Simulation summary

With optB88-vdW, we obtain for Ti3F6Br4Cl2 (C2/m) (remark: doubtful: the cell and its end members may not have kept one structure) a formation energy referenced to the Cmmm phases of TiF2Cl2 and TiF2Br2 of -0.397 meV per atom.